Ag5CuSn2 in Pmm2, orthorhombic, -3% uniaxial strain parallel to [100]
functional: DFT-PBEsol
d_max from Cu to its first coordination shell: 3.049 angstrom
mean transverse strain ε_trans: 1.292 %

Cu5In3O4 in Cm, monoclinic, pressure: 4.5 GPa
functional: DFT (r2SCAN)
d_max from Cu to its first coordination shell: 1.871 angstrom
relative volume variation: -5.304 %